Calculated properties

[RPBE] diffusion of the pair of substitutional B and a vacancy on Si sites along the (114)[1-10] symmetric tilt grain boundary in C11b MoSi2 (remark: not checked against measurements): migration energy along [11̄0] = 1.33 eV, migration energy along [221̄] = 2.44 eV, minimum migration barrier over directions, relative to the bulk value = 0.78 eV, migration barrier in the easiest direction minus the bulk's, plus the segregation energy = -2.39 eV
[DFT-r2SCAN] orthorhombic IrSi (iridium monosilicide) [#62], tin diffusion via vacancies, on Si's site, paired with a vacancy of Si, axes b < a < c (remark: not checked against measurements; an upper bound; activation energies built on it missed their lab check): migration energy along [010] = 1.49 eV, Em (3D), upper bound = 2.85 eV, highest transition-state energy among the impurity hops, referenced to the ground-state impurity–vacancy complex = 1.02 eV
[DFT-r2SCAN] diffusion of the pair of substitutional Mn and a vacancy on Al sites along the Σ5 (310)[001] symmetric tilt grain boundary in CsCl-type IrAl (remark: not checked against measurements; a path might leave an antisite behind): migration energy along [13̄0] = 4.50 eV, minimum migration barrier over directions, relative to the bulk value = -1.82 eV, migration barrier in the easiest direction minus the bulk's, plus the segregation energy = -1.42 eV
[RPBE on r2SCAN geometries] trigonal Ta₂C (tantalum hemicarbide) [#164], germanium diffusion via vacancies, on Ta's site, paired with a vacancy of Ta (remark: not checked against measurements; activation energies built on it missed their lab check): migration barrier within the (001) plane = 4.31 eV, Em (3D), upper bound = 5.66 eV, highest transition-state energy among the impurity hops, referenced to the ground-state impurity–vacancy complex = 4.31 eV
[DFT-r2SCAN] TiSi [Pnma], Au migration by the vacancy mechanism, on Ti's site, paired with a vacancy of Ti, axes b < c < a (remark: not checked against measurements; activation energies built on it missed their lab check): migration energy along [010] = 3.33 eV, Em (3D), upper bound = 3.82 eV, highest transition-state energy among the impurity hops, referenced to the ground-state impurity–vacancy complex = 0.76 eV
[DFT-r2SCAN] trigonal V₂N (divanadium nitride) [#162], zinc diffusion via vacancies, on V's site, paired with a vacancy of V (remark: not checked against measurements; a structure wasn't relaxed in its final electronic state; activation energies built on it missed their lab check): migration barrier within the (001) plane = 2.64 eV, Em (3D), upper bound = 2.81 eV, highest transition-state energy among the impurity hops, referenced to the ground-state impurity–vacancy complex = 0.57 eV
[DFT-PBEsol] Ag [Fm-3m], Cr migration by the vacancy mechanism, path: the lowest for long-range travel, on Ag's site, paired with a vacancy of Ag: migration barrier = 0.81 eV
[DFT-r2SCAN] cubic NbC (niobium carbide) [#225], diffusion of interstitial antimony (remark: not checked against measurements; a lower path may be missing): activation energy for migration in three dimensions = 4.27 eV, formation energy of the highest transition state for Sb migration, referenced to bulk Sb = 15.72 eV, activation energy for migration as a true interstitial, with no stop on a host atom's site = 1.58 eV